Computed values

Compound	Case	Method	Remark	Result
freestanding ZrO₂ membrane with (1̄11) faces and 3 cation layers, derived from the monoclinic P21/c polymorph	4 O per face in a 44 Å² surface unit cell, each replaced with 2 F	r2SCAN on r2SCAN+rVV10 geometries	not checked against measurements	surface energy γ (mean of both faces, relative to the crystal and free HF and H2O at 0 K) -1.3 J/m²; E − E_ref (ref.: bulk monoclinic P21/c with isolated HF and H₂O at 0 K) -590.0 meV per cation; reaction energy ΔE_r of the pristine film with HF, releasing H₂O, per O replaced by 2 F (negative if favourable) -1.676 eV; absolute difference in E_vac between the top and bottom surfaces 0.00 eV
freestanding HfO₂ membrane with (011) faces and 8 cation layers, derived from the monoclinic P21/c polymorph	each face with 1 extra O in peroxide form per 37 Å² surface cell	PBEsol on r2SCAN+rVV10 geometries	not checked against measurements	surface energy γ (mean of both faces, relative to the crystal and free O2 at 0 K) 1.6 J/m²; excess energy over the bulk monoclinic (P21/c) polymorph and free O₂ molecules at 0 K 476.1 meV per cation; E_ads per O bound as peroxide (vs. bare film + O₂, negative if favorable) 0.006 eV; absolute difference in E_vac between the top and bottom surfaces 0.00 eV
isolated slab with 8 metal-atom layers built from bulk P42/nmc Hf₀.₅Zr₀.₅O₂ in the (112) orientation	indices in the a, b, c = 3.6, 3.6, 5.2 Å setting, Hf/Zr alternating plane by plane, after adsorption of 1 H₂O per side per 37 Å² cell	one-shot HSE06 on r2SCAN+rVV10 orbitals and geometries	the same calculation in r2SCAN+rVV10 missed its lab check; it may have no barrier to the lower form; only metastable	surface energy γ (mean of both faces, relative to the crystal and free H2O at 0 K) 0.6 J/m²